Simulation summary

formula  space group  case  theory  remark  result
Ge2As2Te5  P-3m1  W substituting for As, 1 in 8  rev-vdW-DF2  doubtful: the moment doesn't fit the electron count, so bands are partly filled on this k-mesh  total spin magnetic moment of the cell 2.63 μ_B; largest local magnetic moment (spin contribution) 1.449 μ_B
orthorhombic magnesium silicon nitride  -  manganese-for-silicon substitution, 1 in 8  PBEsol+U  -  total spin magnetic moment of the cell 3 μ_B; largest local magnetic moment (spin contribution) 3.015 μ_B
RuAl2  I4/mmm  lead-for-ruthenium substitution, 11.1% Pb  DFT-LDA  -  total spin magnetic moment of the cell 0.013 μ_B; largest local magnetic moment (spin contribution) 0.002 μ_B
BaMg2As2O8  R-3  Mo substituting for As, 1 in 8  r2SCAN meta-GGA  -  total spin magnetic moment of the cell 1 μ_B
cubic Y2O3  Ia-3  Ba substituting for Y (site 1 of 2), 1 in 16  DFT (PBEsol)  -  total spin magnetic moment of the cell 1 μ_B; largest local magnetic moment (spin contribution) 0.079 μ_B
Mn2FeTaO6  R3  silver-for-manganese substitution (site 1 of 2), 1 in 8  r2SCAN meta-GGA  -  total spin magnetic moment of the cell 16 μ_B; largest local magnetic moment (spin contribution) 4.281 μ_B
HfWO5  Pm  neutral W vacancy (site 2 of 2), 28-atom cell  r2SCAN meta-GGA  -  total spin magnetic moment of the cell 6.001 μ_B
HfSnPt2Se8  P2/m  iron-for-platinum substitution (site 2 of 2), 1 in 4  DFT-LDA  -  total spin magnetic moment of the cell 1.926 μ_B; largest local magnetic moment (spin contribution) 1.873 μ_B
Fe3ZnC  Pm-3m  neutral Zn vacancy, 35-atom cell  OFR2  doubtful  total spin magnetic moment of the cell 34.21 μ_B
WO3  Pbcm  V substituting for W, 1 in 8  vdW-DF2  doubtful: the moment doesn't fit the electron count, so bands are partly filled on this k-mesh  total spin magnetic moment of the cell 0.627 μ_B; largest local magnetic moment (spin contribution) 0.055 μ_B
Ca2BiSbO6  R3  neutral Ca-on-Sb antisite, 40-atom cell  DFT (PBEsol)  -  total spin magnetic moment of the cell 3 μ_B; largest local magnetic moment (spin contribution) 0.286 μ_B
gamma-indium monoselenide  -  beryllium-for-selenium substitution (site 1 of 2), 1 in 14  HLE16  -  total spin magnetic moment of the cell 2 μ_B; largest local magnetic moment (spin contribution) 0.385 μ_B
Ba2SrTi3O9  Cmm2  neutral O vacancy (site 4 of 4), 30-atom cell  DFT (PBEsol)  doubtful: the moment doesn't fit the electron count, so bands are partly filled on this k-mesh  total spin magnetic moment of the cell 1.247 μ_B; largest local magnetic moment (spin contribution) 0.110 μ_B
PbCd3S3Se  Cm  neutral Pb vacancy (next to 2 S and 2 Se), 32-atom cell  DFT (PBEsol)  doubtful  total spin magnetic moment of the cell 0.210 μ_B; largest local magnetic moment (spin contribution) 0.044 μ_B
CsSnFBr2  P-1  neutral bromine self-interstitial, 30-atom cell  DFT (PBEsol)  doubtful: it relaxed to a cell whose proportions differ from the given one's by over 8%  total spin magnetic moment of the cell 1 μ_B; largest local magnetic moment (spin contribution) 0.157 μ_B
Cs2ZrCl6 (cesium zirconium chloride)  Fm-3m  neutral cesium monovacancy, 36-atom cell  DFT (PBEsol)  -  total spin magnetic moment of the cell 0.996 μ_B; largest local magnetic moment (spin contribution) 0.035 μ_B